Simulation summary

The reaction O-SiH2I* + H2O + H2O → O-SiH2(OH)* + HI + H2O (co-reactant's ligand exchange; following O-H* + SiH2I2 → O-SiH2I* + HI; the grafted Si is bonded to one O of the surface) on OH-terminated α-cristobalite SiO2(101), 4.9 single SiOH/nm² (periodic surface cell, 1.63 nm²) was studied in rev-vdW-DF2//r²SCAN+rVV10 (remark: r2SCAN+rVV10 missed its lab check on barriers; a higher saddle may lie on the way), where its energy barrier from a local minimum to a saddle point, largest along the path equals 0.68 eV.